Computed values

We ran revPBE on a free-standing 2D crystal of ordered Sn0.5Ge0.5Te (isotropic in-plane strain of +2%) and found that its electron band mass is 0.11 m0.